DFT results

crystal, space group, case, method, remark, result
As substituting for Si at the coincidence interface of tetragonal MoSi2(110) with O-terminated α-quartz SiO2(0001), -, "one solute atom per 1.59 nm², matched at 9:7 surface cells, rotated by 19°, SiO2 strained by 4.4% and 4%", r2SCAN, "not checked against measurements; an idealized interface, with no sites tried inside the SiO2; the partner has distorted", segregation energy from a substitutional site in bulk MoSi2 (negative if bound) (most stable site) -1.01 eV
O vacancy defect near the interface of an amorphous SiO2 film with a β-Ga2O3(-201) substrate, -, "4.2 Å into the amorphous SiO2 from interface 2, at a site bonded to 2 Si", HISS, one site in one model; shallow levels aren't counted, stable charge with the Fermi level at the VBM of β-Ga2O3 2 e; stable charge with the Fermi level at the CBM of β-Ga2O3 0.00 e
4H-SiC, P63mc, "Mg on Si's site next to P on Si's site, 4H polytype, charge 0, spin 1/2, on the quasi-cubic site of Si and the quasi-cubic site of Si, about C1 symmetry, nucleus: C with 4 Si at 1.88 to 1.90 Å, 2.87 Å from the atom with the most spin", r²SCAN on HSE06 geometries, -, net spin on the atom (in its Voronoi cell) 0.058 electrons
TiN(100) (clean surface), -, "S atom (in OS; bonded to O, and to Ti of the surface) of reacted SOCl2 (split into OS (on Ti) and 2 × Cl (on Ti)), coverage 0.86 per nm²", PBEsol ΔSCF on r²SCAN+rVV10 geometries, "its lab check passed, but had no case like this; other products may be lower", "core-level S 2p3/2 binding energy (from the Fermi level, calibrated to one measured line) 161.99 eV"
atomic zirconium at the coherent boundary between (111)-oriented Cu and two-layer h-BN, -, "one solute atom per 0.66 nm², matched at 1:1 surface cells, rotated by 0°, BN strained by 0.7% and 0.7%", RPBE+D4, "the same calculation in r2SCAN missed its lab check; an idealized interface, with no sites tried inside the BN", Rice-Wang change in the work of separation per solute atom (negative if embrittling) (solute on the Cu fracture surface) -0.06 eV
"(111) face of copper, initially clean, with 9.1 Cl per nm² added", -, "one impact of a neutral 15 eV Ar atom, incident along the normal, on a line that passes 0.84 Å from Cl 1.6 Å above the top and 0.17 Å from Cu 0.4 Å below the top, slab at 0 K, depths below the host's highest atom, negative above it", r²SCAN molecular dynamics, "one trajectory, not a mean", depth of the projectile (at 1.3 fs) -5.16 Å; depth of the projectile (at 8.9 fs) -4.51 Å; depth of the projectile (at 16.6 fs) -3.86 Å; depth of the projectile (at 24.9 fs) -3.22 Å; depth of the projectile (at 31.1 fs) -2.86 Å; depth of the projectile (at 38.7 fs) -2.57 Å
InAl3P4, P-43m, "interstitial Ni atom (Ni_{i}), an ordered alloy", r²SCAN with HSE06 band edges, a lower state may be missing, zero phonon line (electron capture at charge +1) 1.58 eV; relaxation energy (electron capture at charge +1) 0.15 eV; mean phonon energy (electron capture at charge +1) 37 meV; lower bound on the Huang Rhys factor (electron capture at charge +1) 4.1; classical barrier to nonradiative capture (electron capture at charge +1) 3.34 eV; emission width at 300 K (electron capture at charge +1) 0.23 eV
zinc-blende GaAs, F-43m, "Se on As's site next to interstitial H, charge +1, spin 1/2, about C3v symmetry, nucleus: As with 4 Ga at 2.44 to 2.45 Å, 8.56 Å from the atom with the most spin, mean of 3 alike", HSE06, this charge is never the stable one; the isotropic part lacks core polarization; in a test radical the isotropic part was over 25% off the all-electron value, principal ⁷⁵As hyperfine value (smallest in size) 15.1 MHz; principal ⁷⁵As hyperfine value (middle in size) 15.6 MHz; principal ⁷⁵As hyperfine value (largest in size) 27.2 MHz
C substituting for Si at the coincidence interface of tetragonal MoSi2(110) with Ta-terminated WC-type TaN(0001), -, "one solute atom per 0.71 nm², matched at 4:9 surface cells, rotated by 0.1°, TaN strained by 2.8% and 2.5%", RPBE, "the same calculation in r2SCAN missed its lab check; an idealized interface, with no sites tried inside the TaN; the conductor would break within itself first", Rice-Wang change in the work of separation per solute atom (negative if embrittling) (solute on the MoSi2 fracture surface) 0.84 eV
MoP, P-6m2, "free-standing 0.65 nm thick (11-20) film, 4 atomic layers, with 5.6 H atoms/nm² adsorbed in an ordered layer on the top face", RPBE on rescaled r²SCAN geometries, functionals differ widely on its moments, largest atomic magnetic moment 0.27 μB; lowest atomic magnetic moment (negative if opposed to the largest) -0.01 μB; net sum of the atomic magnetic moments (per 9-atom cell) 0.31 μB
a bilayer of GaSe-type Ga2SSe (S-Ga-Ga-Se from the bottom) on HfS2 in AbC CaaC stacking, -, "sites lettered from the bottom, anions in capitals, strained to a common lattice", HSE06-D3(BJ) on r²SCAN+rVV10 geometries, not checked against measurements, electrostatic potential step (vacuum above minus below) 272.8 mV
zincblende SiGe, -, "Si-site Ag (AgSi), an ordered alloy, charge 0, spin 1/2, about Cs symmetry, nucleus: Ge with 3 Si at 2.35 to 2.40 Å and 1 Ag at 2.51 Å, 4.02 Å from the atom with the most spin", PBEsol on HSE06 geometries, "not the lowest state that a search found; not HSE06's ground state; may be spin-contaminated; sensitive to the k-mesh; rough, as it's sensitive to the k-mesh; the isotropic part lacks core polarization", isotropic ⁷³Ge hyperfine coupling a 15.7 MHz; axial ⁷³Ge hyperfine coupling b (A∥ = a + 2b) 4.09 MHz
otherwise clean Ge(001)-2×1, -, "reaction PCl2* → PCl* + Cl* (decomposition of an adsorbed fragment; the group's Cl moves to a surface Ge atom that is two bonds from its site, and its P atom bonds to a surface Ge atom that is bonded to its site) at neighbouring atoms of two dimers in one row (Ge-PCl2 and Ge-Cl), 2.56 nm² cell", RPBE//r²SCAN+rVV10, not checked against measurements, reaction energy -0.32 eV
N2H4 on acac-precovered Rh(211) (1.7 acac/nm²), -, "1.78 nm² cell, acac: acetylacetonate", rev-vdW-DF2, this method missed its lab check on clean surfaces; the clean surface's cell may differ in width, change in adsorption energy from the clean surface (positive if weaker) -0.07 eV
CdTe (F-43m) with P on 1.56% of the Te sites (2.3×10²⁰ cm⁻³), -, "periodic array of neutral dopants, at the undoped r2SCAN+rVV10 lattice, no spin-orbit coupling", LAK on r²SCAN geometries, not checked against measurements, number of free holes per dopant 1
"O-substituted Si3Ge (P-4m2, 6.25% of Ge atoms replaced, dopant density 7.5×10²⁰ cm⁻³)", -, "ordered alloy, periodic array of neutral dopants, at the undoped r2SCAN lattice, site symmetry mm2, no spin-orbit coupling", HSE06 on r²SCAN geometries, not checked against measurements, calculated band gap of the undoped host 0.907 eV